When a (001) slab of monoclinic La$_3$HgO$_2$ [C2/m] is calculated with r2SCAN meta-GGA, the work function is 2.91 eV.
We ran r2SCAN+rVV10 on a (100) slab of tetragonal KPb$_4$S$_5$ [I4/m] and found that its work function is 4.61 eV.
We ran r2SCAN+rVV10 on a (321) slab of tetragonal In$_4$S [I4/m] and found that its work function is 4.00 eV.
When the (101) surface of NdIrGe [Pnma] is calculated with r2SCAN meta-GGA, the work function is 2.63 eV.
We ran r2SCAN meta-GGA on a (211) slab of orthorhombic BaMg$_4$Ag [Pmma] and found that its work function is 3.18 eV.
We ran r2SCAN meta-GGA on a (11$\bar{2}$3) slab of rhombohedral Sc$_5$OsZn$_4$ [R$\bar{3}$m] and found that its work function is 3.52 eV.
We ran DFT (PBEsol) on the (111) surface of Nb5Ga3 [I4/mcm] and found that its work function is 4.23 eV.
We ran r2SCAN meta-GGA on a (111) slab of tetragonal YPdAu$_2$ [P4/mmm] and found that its work function is 4.05 eV.